DFT results

Compound  Case  Theory  Remark  Mean bond length d_Mg–Ge from the defect Mg to its 4 nearest Ge atoms (64-atom host supercell, 1×1×1 k-mesh) [angstrom]
Ge  Mg_Ge, expt. lattice, q = -2, Td  RPBE  the cell may be too small  2.474